Computed values

formula; space group; case; method; atomic volume [Å^3/atom]
La2CoN3; Immm; -; MACE-MPA-0 (machine-learned potential); 14.6
Cd2HfTiO6; R3; -1.5% uniaxial strain along [0001]; DFT (r2SCAN); 12.4